Calculated properties

Within HSE06 hybrid DFT, RbNiIrCl6 (P312) is found to have a computed band gap of 3.6 eV.
Within r2SCAN meta-GGA, Ga4 Lu1 Ni1 (Cmcm) is found to have a plasma frequency of 4.88 eV, a rms Fermi velocity of 7.19 ×10⁵ m/s, a resistivity times mean free path of 16.0 ×10⁻¹⁶ Ω m², a lowest plasma frequency of 3.62 eV, a highest plasma frequency of 5.80 eV and a resistivity times mean free path along best axis of 12.0 ×10⁻¹⁶ Ω m².
Within HSE06 hybrid DFT, Mo1 S2 Se4 Ta2 (P3m1) is found to have a computed band gap of 0.0 eV.
Within r2SCAN meta-GGA, Ca3 Ir1 O6 (P2₁/c) is found to have a distance to the next valence band of its spin of 0.08 eV.
Within r2SCAN+rVV10, Ba6 Cl2 I1 P3 (C2/m) is found to have an electrons per atom (filled shells, Cl 3p) of 5.8 and a band centre from the valence band top (filled shells, Cl 3p) of -4.40 eV.
As1 Mn1 Ru1 (P6̄2m) was studied in r2SCAN meta-GGA, where its elastic constant (C11) equals 286 GPa, its elastic constant (C12) equals 136 GPa, its elastic constant (C13) equals 116 GPa, its elastic constant (C33) equals 248 GPa and its elastic constant (C44) equals 73.0 GPa.
As3 In1 Zn4 (R3̄m) was studied in r2SCAN meta-GGA, where its bulk modulus equals 43 GPa.
Al4 Ir3 La2 Pd1 (P4̄m2) was studied in r2SCAN meta-GGA, where its electrons per atom (filled shells, La 5d) equals 2.0, its band centre from the Fermi level (filled shells, La 5d) equals -2.93 eV, its electrons per atom (filled shells, La 4f) equals 0.2, its band centre from the Fermi level (filled shells, La 4f) equals -2.15 eV, its electrons per atom (filled shells, Ir 5d) equals 8.2 and its band centre from the Fermi level (filled shells, Ir 5d) equals -2.82 eV.
Within r2SCAN meta-GGA, Ag2 Yb1 (Imma) is found to have a field gradient Vzz (Ag) of 5.88 ×10²¹ V/m² and a field gradient's asymmetry (Ag) of 0.34.
Cd1 Ni1 (Fd3̄m) was studied in r2SCAN meta-GGA, where its computed band gap equals 0.0 eV.
KCu4As2 (R-3m) was studied in r2SCAN meta-GGA, where its electrons per atom (filled shells, As 4p) equals 4.3 and its band centre from the Fermi level (filled shells, As 4p) equals -3.36 eV.
Within r2SCAN meta-GGA, F6 Hg4 O1 (P6₃mc) is found to have a mean electron effective mass of 0.24 m_e.
In1 Mn4 Nb1 (F4̄3m) was studied in r2SCAN meta-GGA, where its mean Bader charge (Nb) equals 0.72 e, its mean Bader charge (Mn) equals -0.17 e and its mean Bader charge (In) equals -0.06 e.
Ru2 Ta3 V1 (Cmmm) was studied in r2SCAN meta-GGA, where its volume equals 16 Å³/atom.
In the lab, Ga2S3 (α) shows a band gap of 3.42 eV (77 K, transmission and reflectivity). Ga2S3 (R-3m) was studied in GW (G0W0@r2SCAN), where its computed band gap equals 1.1 eV.
Cl6 K1 Ni1 Tl1 (P3̄1c) was studied in r2SCAN+U+rVV10, where its mean spins with what they induce (Ni) equals 2 μB.
Al1 In2 Mg3 (Cmmm) was studied in r2SCAN meta-GGA, where its interband ε2 (0.5 eV) equals 25, its interband ε2 (0.75 eV) equals 12, its interband ε2 (1 eV) equals 9.2, its interband ε2 (1.25 eV) equals 26, its interband ε2 (1.5 eV) equals 34 and its interband ε2 (2 eV) equals 31.
pyrochlore erbium stannate was studied in r2SCAN meta-GGA, where its mean electron effective mass equals 0.36 m_e.
Rb2PtF6 (P-3m1) was studied in r2SCAN shifted to the HSE06 gap, where its onset of direct absorption at 1 per μm equals 5.13 eV, its computed onset above band gap equals 0.20 eV, its onset of direct absorption at 10 per μm equals 7.30 eV, its direct absorption at 589 nm equals 0.00 per μm and its efficiency of an ideal solar cell 0.5 μm thick by direct absorption equals 0.0 %.
When ZnFe2O4 (franklinite, Fd-3m) is measured, the refractive index is 2.36 (at 589 nm). ZnFe₂O₄ (zinc iron oxide) (R3m) was studied in r2SCAN+U shifted to the HSE06 gap, where its refractive index at 589 nm (across c) equals 2.29 and its refractive index at 589 nm (along c) equals 2.22.
Within r2SCAN+U+rVV10, Tl2MgMnCl6 (P21/c) is found to have a mean Bader charge (Tl) of 0.79 e, a mean Bader charge (Mg) of 1.74 e, a mean Bader charge (Mn) of 1.48 e and a mean Bader charge (Cl) of -0.80 e.
Within r2SCAN meta-GGA, Hf3 Sc2 Zr2 (C2/m) is found to have a computed band gap with spin-orbit coupling of 0.00 eV.
Bi4 Pb1 Te7 (P3̄m1) was studied in r2SCAN+rVV10, where its bulk over shear modulus equals 1.61, its longitudinal sound speed equals 2.73 km/s, its transverse sound speed equals 1.59 km/s, its mean sound speed equals 1.76 km/s, its Debye temperature equals 161 K and its minimum lattice thermal conductivity equals 0.31 W/(m K).
Within r2SCAN meta-GGA, Al1 Mo1 Si1 (Fdd2) is found to have a reflectance (450 nm) of 41 %, a reflectance (550 nm) of 46 %, a reflectance (633 nm) of 51 % and a reflectance (650 nm) of 52 %.